- neptunium selenide Np2Se5 in No. 137, Sb dopant on a Se site (4-fold site), dopant: Sb, 10%: HSE06 total spin moment per cell 13.21 μB, largest on-site spin moment 3.549 μB
- KNCO in R3m, (11-20) surface, 6.2 Å film: HISS E_vac − E_CBM 0.94 eV
- intermetallic Ti2RuAu in No. 123, Ta dopant on a Ti site, 1/16 substitution: HISS density of states N(E) averaged over approximately EF ± 0.4 eV 0.477 states/eV per atom
- silver indium selenide(11-20) in No. 160, 8.6 Å thick layer: HSE06 computed direct band gap 1.536 eV [measured: bulk AgInSe2 (chalcopyrite, I-42d): band gap 1.24 eV (direct)]
- hafnium zirconium niobium nitride Hf3Zr3NbN7 in No. 8, O dopant on a N site (site 5 of 7), 1/21 substitution: MACE-MPA-0 (machine-learned potential) substitution energy -1.14 eV
- intermetallic SrTl3, (111) thin film, thickness ~8 Å, Ba replacing the outermost Sr atoms: HSE06 (remark: doubtful: the k-mesh, or the interpolation on it, may be too coarse) density of states N(E) averaged over approximately EF ± 0.2 eV 0.545 states/eV per atom
- ordered Cs0.5Rb0.5BrF in No. 107: PBEsol enthalpy of formation -1.90 eV per atom
- W2S3Se in P21/m: vdW-DF (remark: doubtful: it includes the strain energy of another functional's geometry) enthalpy of formation -0.74 eV per atom
- intermetallic Fe3Ga2(10-11) in No. 166, 13.5 Å thick layer: r2SCAN (remark: doubtful: it includes the strain energy of another functional's geometry) specific surface energy 1.58 J/m²
- intermetallic Fe2PtNi5 in No. 55: EV93 density of states N(E) averaged over approximately EF ± 0.4 eV 0.814 states/eV per atom, spin polarisation near the Fermi level -63.19 %, largest on-site spin moment 3.019 μB
- intermetallic FeCo2Pt in No. 123, Pd dopant on a Co site, 1/16 substitution: PBEsol unit-cell parameter a 3.645 angstrom, c 3.637 angstrom, mean distance between the dopant and its 12 nearest neighbours 2.626 angstrom, change in cell volume per atom 1.244 %
- Fe3Al in Fm-3m, Ti substituting for Al, 1 in 8: SCAN+rVV10 (remark: doubtful: it includes the strain energy of another functional's geometry) substitution energy -0.08 eV